Computed values

With GGA-PBEsol, we obtain for orthorhombic Mg$_{2}$PbS$_{2}$Se in Cmc2$_{1}$ an electron effective mass m* of 0.44 mₑ.

With LDA, we obtain for monoclinic Mg$_{2}$SrCs$_{2}$S$_{4}$ in C2/m a cell volume per atom of 27.5 Å³ per atom.

With GGA-PBEsol, we obtain for anatase HfO$_{2}$ in I4$_{1}$/amd (-2% uniaxial strain along [001]) an elastic strain energy of 2.679 meV/atom and a uniaxial stress (+ tensile, − compressive) of -2.937 GPa.

With LDA, we obtain for rhombohedral InSc$_{2}$C in R-3m (remark: doubtful: it includes the strain energy of another functional's geometry) a formation energy from the elements of -0.60 eV atom⁻¹.